{"formula": "L21 Ni2VSn", "xc": "revPBE", "theoretical band gap [eV]": 0.0}
{"formula": "Ca3FeN3", "sg": "P63/m, hexagonal", "case": "+1% equibiaxial strain in (0001)", "xc": "PBEsol", "strain normal to the (0001) plane [%]": -0.500}
{"formula": "InAgTi2O6", "sg": "I-42m, tetragonal", "xc": "PBE", "volume [Å³/atom]": 11}
{"formula": "Cd3MgS2Se2", "sg": "Cmm2, orthorhombic", "xc": "PBEsol", "transverse speed of sound in a polycrystal [km/s]": 1.858, "elastic Debye temperature [K]": 210.7}